Simulation summary

r2SCAN+U predicts that LiVPO4F [P-1] (remark: the magnetic order is undecided) has a largest atomic moment of 1.56 μB, a magnetisation of 0.27 T and a lead of parallel spins over the best other order of 0.0 meV per magnetic atom.

r2SCAN+D4 predicts that POCl5 [Cm] has a magnetic moment of 0.0 μB/atom.

PBE gives Sb2O3 [I-43m] a formation energy of -1.2 eV/atom. Measurements on Sb4O6 (phase not stated) find a formation enthalpy of -1408 kJ/mol (298 K).

r2SCAN+rVV10 predicts that NiCs2H6Kr [Fm-3m] (nonmagnetic calculation) has a density of 3.89 g/cm³ and a cohesive energy of 2.31 eV/atom.

r²SCAN predicts that Fe4RhPd3 [C2/m] has a magnetic moment of 1.8 μB/atom.

r²SCAN predicts that the rubidium sodium gold oxide RbNa2AuO2 [Pnnm] has a formation energy of -1.2 eV/atom.

r²SCAN predicts that the barium cerium platinum oxide Ba2CePtO6 [Fm-3m] has a density of 7.81 g/cm³, an energy above competing phases of -68 meV/atom and a cohesive energy of 5.72 eV/atom.

r²SCAN gives Mn2LaTeO6 [P1] a magnetic moment of 0.0 μB/atom.

r2SCAN+D4 predicts that IrTeBr [F-43m] has a magnetic moment of 0.0 μB/atom.

r2SCAN+rVV10 gives the yttrium silver bismuth selenide YAg2BiSe4 [Imma] a volume of 24 Å³/atom.

G0W0@r2SCAN predicts that Cs2NaBr3 [Immm] has a theoretical excess of the least direct gap over the band gap by G0W0, before the exciton of 0.04 eV.

r2SCAN+rVV10 predicts that the cesium copper chloride CsCuCl3 [R-3] has a formation energy of -1.4 eV/atom.

r²SCAN predicts that the mercury palladium vanadium sulfide HgPdV2S4 [C2/m] (nonmagnetic calculation) has a density of 6.30 g/cm³, a cohesive energy of 3.93 eV/atom and a states at Fermi level of 0.615 per eV per atom.

PBEsol predicts that Eu2O5C [Cmcm] has an energy to lift an f electron into the empty bands, in the Hubbard-I limit of 8.2 eV.

r²SCAN predicts that Cs2La(N3)Te2 [P-3m1] has a formation energy of -1.0 eV/atom.

r²SCAN predicts that the potassium lanthanum fluoride KLaF4 [P-6] has a volume of 15 Å³/atom.